First-principles data

one N atom replacing one O atom in amorphous In-Ga-Zn oxide (In:Ga:Zn atomic ratio 10:1:1), site average | r2SCAN (remark: a learned potential made the glass; not checked against measurements, and a related check on crystals missed; a single hole may be bound too weakly) | correlation energy U: 0.29 eV
breakdown of CH<sub>3</sub>C(O)NC already adsorbed on rhodium (111) into CH<sub>3</sub>CO* and CN* | r2SCAN+rVV10//rev-vdW-DF2 (remark: the same calculation in rev-vdW-DF2 missed its lab check; the slab's lower magnetic state isn't used) | reaction barrier measured from the adsorbed reactant: 1.02 eV
4H-SiC (space group P6<sub>3</sub>mc), F–vacancy complex (F<sub>C</sub>–Vac<sub>C</sub>), 4H polytype, charge +2, spin 1/2, on the quasi-cubic site of C and the quasi-cubic site of C, about C1 symmetry, nucleus: Si with 4 C at 1.88 to 1.89 Å, 6.26 Å from the atom with the most spin | HSE06 (remark: the isotropic part lacks core polarization) | smallest-magnitude principal value of the ²⁹Si hyperfine tensor: -13.2 MHz | ²⁹Si A-tensor principal component of second-largest magnitude: -13.3 MHz | ²⁹Si A-tensor eigenvalue of greatest magnitude: -20.2 MHz
the reaction AlCpCl2* → AlCl2* + (Cp)* on Al/Ir-terminated IrAl(110) | optB88-vdW//rev-vdW-DF2 (remark: this method puts whole depositions too far uphill) | reaction energy relative to isolated adsorbed species, without coadsorbate interactions: 0.02 eV